Computed values

Calculations on a slab model of the tetragonal HfO2 (110) surface (P42/nmc, free-standing, 6 cation layers) (indexed on a 3.6 × 3.6 × 5.2 Å cell, with 1 HCl taken up on each face per 26 Å² cell) with r2SCAN+rVV10 (remark: not checked against measurements; the film left that phase as it relaxed, and what it became depends on the search) yield a deviation of the cation interplanar spacing d_1,2 from its bulk value (planes indexed from the surface, averaged over the two film surfaces) of 3.2 %, a deviation of the cation interplanar spacing d_2,3 from its bulk value (planes indexed from the surface, averaged over the two film surfaces) of 4.1 % and a deviation of the cation interplanar spacing d_3,4 from its bulk value (planes indexed from the surface, averaged over the two film surfaces) of 3.9 %.